K4ZnP2 (space group R-3m), Zn_P (q = 0) defect, 28-atom supercell
functional: DFT (PBEsol)
total magnetic moment per cell: 1 μB
largest local magnetic moment (spin contribution): 0.067 μB

ordered Zr0.25Ti0.75O2 (space group Cmmm), v_Ti (q = 0) defect (site 2 of 2), 24-atom supercell
functional: r²SCAN+D3(BJ)
total magnetic moment per cell: 3.976 μB
largest local magnetic moment (spin contribution): 1.151 μB